1. RbCeSe2 in R-3m: r²SCAN+rVV10 formation energy -2.02 eV/atom
2. LiSr2Mg2N3 in P3m1: r²SCAN formation energy -0.72 eV/atom
3. Mg2CdBi2 in R3m: r²SCAN formation energy -0.14 eV/atom
4. Zn3BeS4 in I-42m: r²SCAN+rVV10 formation energy -1.03 eV/atom
5. Cs8LaFe in P-3m1: r²SCAN formation energy 0.16 eV/atom
6. BaZn2P2 in P6_3/mmc: r²SCAN formation energy -0.58 eV/atom
7. Li2CdSiS4 in Pmn21: r²SCAN+rVV10 formation energy -1.14 eV/atom
8. RbBeP in Cmce: r²SCAN+rVV10 formation energy -0.54 eV/atom
9. AlTi3N5 in Cm: r²SCAN formation energy -1.57 eV/atom
10. Li2CrSb in I4/mmm: PBE formation energy -0.08 eV/atom
11. Rb2CoCrO4 in I-4: r²SCAN formation energy -1.79 eV/atom
12. LaYB4C4 in P4/m: r²SCAN formation energy -0.51 eV/atom